H1 La1 O1 (11-20) surface (space group No. 166), d_slab = 6.0 Å by r2SCAN+D4+SOC → surface energy 1.04 J/m²
Mg6 S1 Se5 (space group No. 12) by r2SCAN → calculated smallest direct gap 2.691 eV
Ag1 As4 Ge1 Sn2 (space group No. 121), neutral Ge on the Sn site (GeSn), 32-atom cell, chemical potentials of the pure elements by r2SCAN → formation energy 0.20 eV
Al2 Ba1 Ga2 Sr1 (space group No. 99), neutral interstitial H (H(i)), 24-atom cell, chemical potentials of the pure elements by r2SCAN+SOC → formation energy -0.49 eV
Mn1 Nb2 S6 (space group No. 12), ultrathin sheet, 2-layer-thick film by rVV10 (remark: not the ground state) → magnetic moment 0.32 μB per atom
zinc thioindate (space group No. 160) by r2SCAN+D4 → calculated band gap 0.60 eV; vs lab value: ZnIn2S4 (phase not stated): band gap 2.6 eV (single crystal, photoelectric measurements)
Co1 Fe4 (10-10) surface (space group No. 164), d_slab = 4.2 Å by r2SCAN → density of states within about 0.2 eV of the Fermi level 0.636 states/eV per atom, spin polarisation near the Fermi level -53.87 %, largest spin moment on one atom 3.147 μB
C4 Hf2 Mo1 Nb1 (11-20) surface (space group No. 160), d_slab = 8.0 Å by MS0 → work function 3.59 eV
Ir1 Nb1 Ni1 Zn1 (space group No. 119), Cu replacing Ni (CuNi), 1 out of 8 by HSE06 (remark: doubtful: it includes the strain energy of another functional's geometry) → substitution energy 0.89 eV
Zr3InCN (space group P-3m1), neutral N vacancy, 36-atom cell, from the pure elements by r2SCAN → formation energy 3.65 eV
Pt4 Si1 (space group No. 129) by HSE06 → calculated band gap 0.00 eV
Cr1 Ir1 (space group No. 187), Rh replacing Ir (RhIr), 1 out of 18 by r2SCAN → lattice constant a 2.664 Å, lattice constant c 4.187 Å, mean distance from the doped site to its 12 nearest neighbours 2.630 Å, change in volume per atom -0.119 %